{"compound": "Cu2TiTe3", "space_group": "C2221", "method": "r²SCAN+rVV10", "formation energy [eV/atom]": -0.36}
{"compound": "Sr₂HgS₃", "space_group": "I4/mmm", "method": "r²SCAN+rVV10", "shear modulus [GPa]": 29, "Young's modulus [GPa]": 74}
{"compound": "ordered HgAs₀.₅P₁.₅", "space_group": "Pc", "method": "r²SCAN+rVV10", "volume [Å³/atom]": 23.7}
{"compound": "CaMgCd₂Te₄", "space_group": "Pmn2₁", "method": "HSE", "volume [Å³/atom]": 37.2}
{"compound": "Ca₄MgS₅", "space_group": "I4/m", "method": "r²SCAN", "density [g/cm³]": 2.60, "energy above competing phases [meV/atom]": 30, "cohesive energy [eV/atom]": 4.76}
{"compound": "ordered Hf₂.₅Zr₀.₅N₂", "space_group": "C2/m", "method": "r²SCAN", "shear modulus [GPa]": 109, "Young's modulus [GPa]": 279}
{"compound": "NdGd3Ge4O14", "space_group": "R-3m", "system": "(11-20) surface", "method": "r²SCAN", "remark": "4f levels left out", "ionization energy [eV]": 5.74}
{"compound": "Li₅Sn₂Bi", "space_group": "P4/mmm", "method": "r²SCAN+rVV10, for the best-conducting or the mean polarisation", "remark": "above a zero of ε1 at 2.86 eV that is too damped to count", "energy of the lowest plasmon for the best-conducting or the mean polarisation [eV]": 12.78}